Simulation summary

Within hybrid DFT (HSE06), nickel on the yttrium site in trigonal yttrium oxide fluoride (remark: less sure for a partly filled d or f shell; the carriers may be the host's own; a charge may not be stable; the host's gap may be too narrow; this method missed its lab check) is found to have a (2+/3+) thermodynamic transition level above the valence band edge of 0.47 eV, a (2+/3+) thermodynamic transition level below the conduction band edge of 6.17 eV, a (0/2+) thermodynamic transition level above the valence band edge of 1.08 eV and a (0/2+) thermodynamic transition level below the conduction band edge of 5.56 eV.

Within optB88-vdW//rev-vdW-DF2, atomic oxygen adsorbed on RuAl(110) exposing both Al and Ru atoms (remark: the same calculation in rev-vdW-DF2 missed its lab check) is found to have a ΔEf [H2O(g)/H2(g) reference] of -0.87 eV.

Within DFT (r2SCAN), Pt_i migration in trigonal ditantalum carbide (Ta2C) [No. 164] is found to have a QTAIM charge of Pt in the ground-state configuration of -1.97 e, a magnetic moment of the platinum atom in the minimum-energy configuration of 0 μ_B, a defect relaxation volume in the ground state of 21.4 Å^3 and a minimum Pt-Ta distance in the ground state of 2.34 Å.

Within rev-vdW-DF2, TaF5* dissociation into TaF4* and F* on Si-terminated TaSi2(10-12) with 17.7 preadsorbed Ta atoms per nm² (A = 1.53 nm²) (remark: this method missed its lab check on clean surfaces' barriers; the layer has a lower arrangement that the search missed; the surface itself rearranges; a lower path, on which other bonds change too, may exist) is found to have a transition-state energy referenced to the vapour-phase reactant of -4.15 eV and a transition-state destabilisation relative to the clean surface, both energies referenced to the gas (positive = less stable) of -3.83 eV.

Within LAK + Landauer transport, Mo substituting for Al at the Σ5 (310)[001] symmetric tilt grain boundary in θ-CuAl2 (2.2 solute atoms per nm²) (remark: the same calculation in r2SCAN missed its lab check on pure metals' clean boundaries; may include another fault beside the boundary; may not be converged) is found to have an impurity-induced excess boundary resistance (resistance × area) of 0.497 fΩ m², a RA of 1.02 fΩ m², a mean probability of electron backscattering at the interface of 48.1 % and a Landauer conductance per unit area of 0.4712 ×10¹⁵ S/m².

the surface reaction SiCl4(ad) → SiCl3(ad) + Cl(ad) on the Si termination of C54-TiSi2(111) in the presence of 13.2 preadsorbed F atoms per nm² (A = 1.36 nm²) was studied in optB88-vdW//rev-vdW-DF2 (remark: the same calculation in rev-vdW-DF2 missed its lab check on clean surfaces' barriers; the layer has a lower arrangement that the search missed; the barrier may be too high, as the path starts above the reactants' lowest state; the surface itself rearranges; counts from the reactant's rearranged layer; the top may be too high, as its layer is in a higher form than the reactant's; the search may have missed a lower arrangement of the layer; may include a further rebuilding of the surface; the layer is metastable), where its transition-state energy referenced to the vapour-phase reactant equals 2.36 eV and its transition-state destabilisation relative to the clean surface, both energies referenced to the gas (positive = less stable) equals 2.19 eV.

Within r²SCAN+rVV10, the reaction Ga* + 3 F* + 2 CF3COOH(g) → Ga vacancy + GaF(CF3COO)2(g) + 2 HF(g) at a top Ga atom (originally bonded to 3 F and 2 O) on fluorinated β-Ga2O3(010) with 11.6×10¹⁴ F/cm² (cell area 1.37 nm²) (remark: this method missed its lab check on which materials etch; the surface is metastable, as it has a lower form) is found to have an overall reaction energy, normalised to the number of atoms removed of 4.53 eV.

Interstitial H in h-BN [P63/mmc] (net spin 0 μB at charge +1 and 1 μB at charge 0) was studied in hybrid DFT (HSE06) (remark: one charge is never the lowest (negative U)), where its generalized coordinate change ΔQ, charge states +1/0 equals 2.08 amu^½ Å and its largest single-atom relaxation between charge states +1 and 0 equals 0.57 Å.

Within B3LYP-D4/C-PCM, acid hydrolysis of the Si–N bond of Si(NH2)2-NH in the Si(NH2)2NH(SiH2NH)3 ring (silicon nitride cluster model) with H3O⁺ in aqueous solution (microsolvated by 3 extra waters, 1 mol/L etchant, associative route) (remark: this method missed its lab check; probably overstates the barrier, as another protonated group would leave first; ωB97M-V's Si-N barriers are far below those from measured etch rates) is found to have a Gibbs energy change at 25 °C on going from the structure at the foot of the ωB97M-V barrier to the one at its top of 70.2 kJ/mol.

Within hybrid DFT (HSE06), gallium on the titanium site adjacent to gallium on the titanium site in rutile titania (charge -1, spin 1/2, about C2 symmetry, nucleus: Ga with 6 O at 1.93 to 2.04 Å, part of the defect, 2.04 Å from the atom with the most spin, mean of 2 alike) (remark: this charge is never the stable one; the isotropic part lacks core polarization) is found to have a Fermi contact term for ⁶⁹Ga of -53.7 MHz and a b(⁶⁹Ga) (axial hf term, A∥ = a + 2b) of -0.75 MHz.

Within CCSD(T)//ωB97X-D3(BJ), neutral loss of NSi2H6 on electron ionization of gaseous TiCl3(NSi2H6) (products: TiCl3⁺ + NSi2H6 + 2 e⁻) (remark: not checked against measurements; some of this molecule's thresholds have a large triples correction) is found to have a 0 K thermochemical limit for the reaction of 12.92 eV.

Mode I cleavage on (111) in cubic strontium titanium oxide (SrTiO3) [No. 221] (cubic perovskite, stepped cleavage in a 5.52 × 9.57 Å surface cell) was studied in DFT (r2SCAN) (remark: not checked against measurements; in r2SCAN the structure is unstable, or nearly so, even before it's strained; may depend on the slab's thickness), where its relaxed work of separation W_sep for the lowest-energy structure found with r2SCAN (both surfaces combined) equals 2.81 J m⁻².

a ferroelectric Pca2_1 Hf0.5Zr0.5O2(001) film sandwiched between Ta-terminated TaN(111) electrodes under short-circuit conditions (8 cation planes thick, ordered alloy, rock-salt TaN strained to fit the film, abrupt single-domain model, polarization counted from cubic fluorite, with 1/2 O removed for each outermost cation at its top interface, at the top electrode) was studied in LDA on r²SCAN+rVV10 geometries (remark: the same calculation in r2SCAN+rVV10 missed its lab check; an electrode reconstructed; includes any change in the interface's bonding), where its change in electron Schottky barrier height on polarization reversal (P away from minus toward the electrode) equals 0.57 eV.

An O atom (bonded to 2 Ga and 2 Zn; 3.03 Å from the defect) at an O vacancy (charge 0; the missing O was bonded to 2 Ga and 2 Zn; nearest metals Ga at 1.5 Å, Zn at 1.6 Å, Zn at 2.3 Å, Ga at 2.7 Å and Ga at 3.5 Å) in amorphous 1:3:6 indium-gallium-zinc oxide was studied in LAK on r²SCAN geometries (remark: such values missed their lab check; a learned potential made the glass), where its electric quadrupole coupling constant C_Q of the O-17 nucleus equals -2.34 MHz.

Y on Zr's site in HfZrO4 [Pc] (net spin 2 μB at charge +1 and 1 μB at charge 0) was studied in HISS (remark: the same atoms are lower as another defect; such values missed their lab check), where its vertical emission energy for radiative electron capture at charge state +1 equals 4.16 eV.

Within PBEsol ΔSCF on r²SCAN+rVV10 geometries, a C atom (in C6H18N3Si; bonded to 3 H and N; C-N 1.45 Å) of reacted SiH(NMe2)3 (split into C6H18N3Si (on Pt) and H (on Pt)) on adsorbate-free Pt(111) (surface coverage 0.94 nm⁻²) (remark: its lab check passed, but had no case like this; other products may be lower; the hole is probably overscreened in this small cell) is found to have a C 1s BE (vs. EF, one-point calibration to experiment) of 285.31 eV.